Computed values

alpha-quartz SiO2 [P3221], Re on Si's site, charge +1, spin 1, about C2 symmetry, nucleus: O with 1 Si at 1.66 Å and 1 Re at 1.82 Å, 1.82 Å from the atom with the most spin, mean of 2 alike by r²SCAN on HSE06 geometries => e²qQ/h for ¹⁷O -4.71 MHz, site spin magnetisation (Voronoi-cell integration) 0.137 electrons
beta-Ga2O3 [C2/m], C on O's site next to Zn on Ga's site, charge 0, spin 1/2, on the Ga site with 4 O at a mean 1.84 Å and the O site with 3 Ga at a mean 1.87 Å, about C1 symmetry, nucleus: O with 1 Zn at 1.95 Å and 3 Ga at 1.97 to 2.02 Å, 2.92 Å from the atom with the most spin by r²SCAN on HSE06 geometries => e²qQ/h for ¹⁷O -0.54 MHz, site spin magnetisation (Voronoi-cell integration) 0.036 electrons